Simulation summary

H at the Σ13 (431)[-111] symmetric tilt grain boundary in bcc Mo, most stable site, one solute atom per 1.01 nm² | r²SCAN | shortest H-Mo distance from the solute 2.03 angstrom | Bader partial charge of the H impurity atom -0.46 e | Voronoi atomic volume of segregated H 10.6 Å^3